Calculated properties

| formula | system | method | remark | log10 of the uptake rate on Mo(110) over that on SiO2 (150 °C) |
|---|---|---|---|---|
| clean molybdenum (110) versus OH-terminated amorphous SiO2 (4.1 OH/nm²) | initial uptake of Mo(CO)6 after the inhibitor butylamine (100 Pa; a full layer wherever it stays), precursor pressure of 10 Pa | transition-state theory on optB88-vdW//r²SCAN+rVV10 (no better than guessing on published processes) | r2SCAN+rVV10 missed its lab check on sticking probabilities; first steps on ideal surfaces, not a film's selectivity; one patch of a glass that a learned potential made; the slab has a lower form; this approach missed its lab check on selectivity | -38.6 |